Q: What does r²SCAN with HSE06 band edges give for Pb at the Zn position (Pb_Zn) in tetragonal zinc orthostannate (Zn2SnO4) (space group P4122) (4c site, 4-fold coordinated by oxygen, average site–O distance 1.99 Å) (remark: such peaks were too low in GaN)?
A: The emission peak energy for radiative electron capture in charge state +2 is 0.98 eV.

Q: What does r²SCAN+rVV10 give for OH adsorbed on bare Rh(111) (coverage 1.01 per nm², intact)?
A: The length of the shortest adsorbate-to-surface O-Rh bond is 2.12 Å and the largest O-H bond length change upon adsorption is -0.010 Å.

Task: estimate the transition-state theory on rev-vdW-DF2//r²SCAN+rVV10 result for the reaction [C5H7O2]* + Hf(NMe2)4 → NMe2* + [C5H7O2]Hf(NMe2)3* (Hf(NMe2)4 = tetrakis(dimethylamido)hafnium) at a full inhibitor layer of acetylacetone (enol) (bound by Hacac + OH* → C5H7O2* + H2O; 3.3 per nm²), less one molecule per cell, on a-HfO2 with an OH site density of 6.7 sites/nm² (1.19 nm² supercell, gas pressure 10 Pa) (remark: not checked against measurements; from a constrained structure, not a true saddle; one patch of a glass that a learned potential made; the constraint may raise the top; with estimated vibrations).
Answer: common logarithm of the forward reaction rate coefficient (per second, from the adsorbed state) at 250 °C -11.4

Q: What does ωB97M-V//ωB97X-D3(BJ) give for the gas-phase reaction SiF2(NCO)⁻ → SiF(NCO) + F⁻ (remark: not checked against measurements)?
A: The dissociation energy D_0 is 3.82 eV.

Task: estimate the ωB97M-V//ωB97X-D3(BJ) result for the gas-phase dissociation SnClBr3⁺ → SnBr3⁺ + Cl (remark: not checked against measurements).
Answer: dissociation energy D_0 1.36 eV

Q: What does r2SCAN give for a S interstitial defect (S_i) in cubic cobalt aluminide (CoAl) (space group Pm-3m) (ground-state configuration, S adjacent to 4 Co and 2 Al, S2 gas as the S reservoir) (remark: not checked against measurements; run without spin, though r2SCAN would give the crystal moments; the small cell strains the interstitial, raising its energy)?
A: The solution energy without ZPE correction is 5.41 eV and the solution energy E_sol including zero-point energy is 5.47 eV.

Task: estimate the rev-vdW-DF2 result for AlCl3F on the Al-terminated (110) surface of Al3Ti (remark: some starts fell apart, so it may be short-lived).
Answer: d(Al_ads–Ti_surf), shortest 2.77 Å, nearest-neighbour distance from adsorbate Al to surface Al 2.83 Å, d(Cl_ads–Al_surf), shortest 2.32 Å, d(F_ads–Al_surf), shortest 1.86 Å, d_max(Al-Cl) within the adsorbate 2.53 Å and internal Al-F bond length of the adsorbate 1.90 Å

Q: What does r²SCAN+rVV10 give for the ligand transfer F* + Zn(C2H5)2 → C2H5* + ZnF(C2H5), which hands C2H5 to a top Zn atom (originally bonded to 4 F and 1 O) on surface-fluorinated wurtzite ZnO(10-10), θ(F) = 11.9 nm⁻² (1.34 nm² supercell) (remark: other bonds change too; the surface is metastable, as it has a lower form)?
A: The ΔE_ZPE for the reaction, from isolated reactants to isolated products is -0.02 eV.

Task: estimate the PBE0-D3(BJ) on r²SCAN+rVV10 geometries result for the reaction Si-O + H2O → Si-OH + H-O of one molecule with one Si-O bond in amorphous HfSiO4 (at one 1.62 Å bond picked as typical, with the attacked Si bonded to 4 O, and the leaving O to 2 Si at an angle of 140° to the bond) (remark: the same calculation in r2SCAN+rVV10 missed its lab check on reaction energies; a learned potential made the glass; other bonds change too; the search is unsure in glasses with a metal).
Answer: reaction energy relative to the gas-phase molecule and the pristine glass (negative = exothermic) 0.19 eV

Q: What does rev-vdW-DF2 give for intralayer interstitial C in free-standing monolayer WS2 (2H phase) (remark: the same atoms are lower as another defect; a charge between them is left out, and may be lower; an unsure charge correction; such values missed their lab check)?
A: The trap level E_t − E_v (0/2-) is 2.46 eV, the trap depth E_c − E_t (0/2-) is -0.59 eV and the ε(0/-2) vs. vacuum is -3.47 eV.

Q: What does LAK ΔSCF on r²SCAN geometries give for an O atom (neighbours Ga at 1.93 Å (which has 5 O), Zn at 2.02 Å (5 O), In at 2.24 Å (6 O), In at 2.26 Å (6 O)) in amorphous In-Ga-Zn-O (In:Ga:Zn = 4:2:3) (pristine, quenched model 2) (remark: not checked against measurements; a learned potential made the glass)?
A: The O 1s XPS binding energy shift vs. the mean over O atoms in the defect-free film is -0.35 eV.

Q: What does HSE06 give for Zn-Si co-doped wurtzite Al0.67Sc0.33N with 2.08% Zn and 2.08% Si on the cation sites (stress-free, Al30Sc16SiZnN48 SQS supercell, one configuration, monodomain) (remark: not checked against measurements)?
A: The C11 is 313 GPa, the C12 is 148 GPa, the C13 is 133 GPa, the C33 is 209 GPa and the C44 is 102 GPa.

Q: What does RPBE give for P at the coincidence-lattice interface between Rh(111) and Si-terminated 3C-SiC(111) (0.75 nm² of interface per solute atom, surface cell ratio 4:3, relative rotation 30°, residual SiC strain 0.7% / 0.7%) (remark: not checked against measurements; an idealized interface, with no sites tried inside the SiC)?
A: The segregation energy at the most stable site, relative to a substitutional site in bulk Rh (negative = favorable segregation) is -0.62 eV.

Q: What does optB88-vdW//rev-vdW-DF2 give for IrF6 on the Si-terminated IrSi(011) surface (axes b < a < c) (remark: the same calculation in rev-vdW-DF2 missed its lab check on binding energies)?
A: The harmonic-oscillator adsorption free energy at 10 Pa, 200 °C is -3.38 eV, the harmonic-oscillator adsorption free energy at 10 Pa, 300 °C is -3.14 eV and the harmonic-oscillator adsorption free energy at 10 Pa, 400 °C is -2.90 eV.

Q: What does DD-RSH-CAM give for Ga at the Ge position (Ga_Ge) in rutile germanium dioxide (space group P42/mnm) (remark: a lower state may be missing; a further charge may be stable; this method missed its lab check)?
A: The maximum stable charge state is 1 e and the minimum stable charge q_min is -1 e.

Q: What does RPBE//rev-vdW-DF2 give for tetragonal zinc diphosphide (ZnP2) (space group P41212) (remark: not checked against measurements)?
A: The ΔG_f(200 °C) in the harmonic approximation, relative to solid Zn and black P is -0.275 eV per atom, the ΔG_f(300 °C) in the harmonic approximation, relative to solid Zn and black P is -0.270 eV per atom and the ΔG_f(400 °C) in the harmonic approximation, relative to solid Zn and black P is -0.265 eV per atom.